First-principles data

DD-PBE0 gives a-In-Ga-Zn-O (In:Ga:Zn = 4:2:3) containing an H_i defect (model 6 (168 atoms/cell), Fermi level at EC, reservoir ½H2) (remark: a learned potential made the glass; not checked against measurements; includes a lasting rearrangement of the glass) a minimum formation energy across sites in the -1 charge state (O–H configuration with two electrons trapped nearby) of -0.10 eV.
r²SCAN predicts that interstitial hydrogen in amorphous indium gallium oxide (In:Ga = 1:1) (model 4 (180 atoms/cell), Fermi level at EC, reservoir ½H2) (remark: a learned potential made the glass; not checked against measurements) has a ΔEf of the most stable configuration among the sites, q = +1 of -1.35 eV and a ΔEf(q = -1) at the lowest-energy site, with q = -1 limited to the hydride of 0.65 eV.
r²SCAN predicts that interstitial H in amorphous In-Ga-Zn oxide (In:Ga:Zn = 10:1:1) (177-atom sample no. 6, Fermi level at the conduction band minimum, against ½H2) (remark: a learned potential made the glass; not checked against measurements) has a ΔEf of the most stable configuration among the sites, q = +1 of -1.69 eV and a ΔEf(q = -1) at the lowest-energy site, with q = -1 limited to the hydride of 0.78 eV.
DD-PBE0 gives a-Ga2O3 containing one V_O (model 6 (180 atoms/cell), Fermi level at EC, reservoir ½O2) (remark: a learned potential made the glass; not checked against measurements) a ΔEf of the most stable configuration among the sites, q = 0 of 3.04 eV.